Calculated properties

Sc2CaZrO6 [R3]
functional: PBE
mean atomic volume: 12.8 Å³ per atom

CPH6F, two-dimensional structure
functional: PBEsol
calculated E_g: 4.16 eV

tetragonal ZrOS [P4/nmm], -3.6% biaxial (110) strain at constant perpendicular cell length
functional: r²SCAN
hole conductivity effective mass (directional harmonic mean): 0.476 m_e
E_strained − E_unstrained: 53.20 meV atom⁻¹
direction-averaged in-plane stress σ_ip (positive for tension): -18.91 GPa

BaAl2SnO6 [R32], pressurized to 7.5 GPa
functional: SevenNet-0 (machine-learned potential)
mean atomic volume: 10.9 Å³ per atom